Simulation summary

PET-OMat-S (machine-learned potential) predicts that tetragonal WCu$_8$ (I4/mmm) (remark: without LO-TO splitting) has an ω$_{max}$(Γ) of 236 1/cm.
DFT-PBEsol gives triclinic TlC$_4$O$_2$F$_2$ (P$\bar{1}$) (uniaxial strain ε = +0.75% along [010]) an E(ε) − E(0) of -0.017 meV per atom and a uniaxial stress (tension positive) of 0.097 GPa.
GFN1-xTB (tight binding) gives 36H-silicon carbide (P3m1) (uniaxial strain ε = +4.5% along [0001]) a CBM effective mass of 0.77 m₀. As measured, unstrained SiC (phase not stated) has an electron mass of 0.6 m_e (mean value).
DFT (r2SCAN) predicts that orthorhombic CuAgSb$_2$Se$_4$ (Pmn2$_1$) (lattice parameters set to CuAgSb$_2$S$_4$ values) has a calculated smallest direct gap of 0.923 eV.
rev-vdW-DF2 gives Hf4WS4Se6 (P3m1) a calculated band gap of 0.00 eV.
MACE-MPA-0 (machine-learned potential) predicts that Pb2CoPO6 (Fm-3m) has a bulk elastic modulus of 142 GPa.
DFT-PBEsol gives orthorhombic Li$_3$SbTe$_4$ (Cmmm) a V/N of 24.7 A^3/atom.
DFT-PBEsol predicts that orthorhombic Ni$_3$AuCu$_2$Sn$_2$ (Amm2) has a DOS near E$_F$ (about ±0.2 eV) of 0.551 states/eV per atom.
DFT (r2SCAN) gives SnGeSeTe (Pmmm) a cell length a of 6.008 Å, a b-axis lattice constant of 6.014 Å, a cell length c of 6.018 Å, a ρ of 6.078 g/cm³, a mean NN distance of 3.004 Å and a minimum first-shell distance around Sn of 3.004 Å.
PET-OMat-S (machine-learned potential) gives orthorhombic MoPt$_3$NiSi$_7$ (Pmm2) a polycrystalline shear modulus in the Voigt-Reuss-Hill approximation of 24.69 GPa, a modulus of elasticity (Hill average) of 70.26 GPa, a Poisson's ratio (Hill) of 0.423, a polycrystalline P-wave velocity of 4.751 km s⁻¹, an aggregate shear-wave velocity V$_S$ of 1.737 km s⁻¹ and a Θ$_D$ (elastic) of 233.8 K.
r2SCAN+SOC predicts that La4BiAs2Te (P2/m) has an enthalpy of formation of -1.74 eV atom⁻¹.
MS1 gives monoclinic AlScGe$_2$O$_7$ (C2) a calculated smallest direct gap of 4.636 eV.
hybrid DFT (HSE06) gives Ag3Cu5 (Cm) a DOS near E$_F$ (about ±0.2 eV) of 0.228 states/eV per atom.
hybrid DFT (HSE06) gives Sb2Au2Sn (P3m1) a calculated band gap of 0.00 eV.
DFT (r2SCAN) gives trigonal Rb$_6$OSe$_2$ (P$\bar{3}$m1) an enthalpy of formation of -1.21 eV atom⁻¹.
DFT-PBEsol predicts that rhombohedral Ba$_3$La$_3$InO$_9$ (R3) (remark: doubtful) has a hole effective mass (harmonic mean over directions) of 2.248 m₀.
vdW-DF-C09 gives SnGeSTe (Pm) a hole effective mass (harmonic mean over directions) of 0.267 m₀.
r2SCAN+rVV10 gives monoclinic WPtS$_3$Se (Pm) a ρ of 7.712 g/cm³, a mean NN distance of 2.386 Å, a cell length a of 5.907 Å, a b-axis lattice constant of 3.342 Å, a cell length c of 6.045 Å and a conventional-cell β of 91.25 degrees.
DFT (r2SCAN) predicts that Cr4NbGa3 (I4/mmm) has a ρ of 7.406 g/cm³, a mean NN distance of 2.617 Å, a cell length a of 4.313 Å, a cell length c of 12.29 Å and an avg. NN distance at the Cr site (14 neighbors) of 2.824 Å.
hybrid DFT (HSE06) predicts that monoclinic Pd$_2$BiSbAs$_2$ (P2$_1$) has a DOS near E$_F$ (about ±0.4 eV) of 0.261 states/eV per atom.
DFT-PBEsol gives orthorhombic V$_4$Au (Fmmm) a V/N of 13.8 A^3/atom.
PET-OMat-S (machine-learned potential) gives Sc2Se2Te (Immm) (+1% biaxial strain in the (001) plane, other dimensions held) an E(ε) − E(0) of 2.097 meV per atom and a mean in-plane stress (negative in compression) of 1.202 GPa.
DFT (r2SCAN) gives monoclinic CoPdNi$_2$Si$_4$ (Pm) (-3% (001) biaxial strain) a V/N of 12.1 A^3/atom.
MS-B86bl predicts that tetragonal ZrSiS$_4$ (I4$_1$/amd) has a V/N of 21.6 A^3/atom.